Calculated properties

We ran DFT (LDA) on rhombohedral CuNbSe$_{3}$ [No. 148] and found that its mean atomic volume is 19 Å3/atom.

We ran DFT (r2SCAN) on rhombohedral Cd$_{3}$HgS$_{2}$Se$_{2}$ [No. 166] and found that its D(E) averaged from about 0.2 eV below to about 0.2 eV above E$_{F}$ is 0.184 states/eV per atom.

We ran DFT (PBEsol) on monoclinic Al$_{3}$Co$_{2}$Cu$_{2}$ [No. 12] and found that its calculated energy band gap is 0.0 eV.

We ran vdW-DF2 on monoclinic IrNi$_{2}$PtSc$_{2}$ [No. 15] (+3.38% [001]/[010] shear strain) and found that its D(E) averaged from about 0.4 eV below to about 0.4 eV above E$_{F}$ is 0.861 states/eV per atom.

We ran MACE-MPA-0 (machine-learned potential) on VBAsO [P4/nmm] (remark: without LO-TO splitting) and found that its top zone-centre optical mode is 651 cm^-1.

When tetragonal FeIr$_{4}$La$_{2}$Si$_{3}$ [No. 115] is calculated with DFT (PBEsol) (remark: not the ground state), the transverse elastic wave velocity in the polycrystal is 2.498 km/s and the Θ$_{D}$ (elastic) is 322.9 K.

When monoclinic In$_{2}$Se$_{3}$Zr [No. 11] ((010) biaxial strain, ε = -2.4%) is calculated with r2SCAN+rVV10, the E$_{strain}$ is 6.459 meV atom⁻¹ and the average in-plane stress (σ$_{xx}$ + σ$_{yy}$)/2 (tensile > 0) is -1.653 GPa.

When cubic Mg$_{2}$OSc$_{6}$ [No. 225] ((001) biaxial strain, ε = -2.4%) is calculated with r2SCAN+D3(BJ)-ATM, the mean atomic volume is 20 Å3/atom.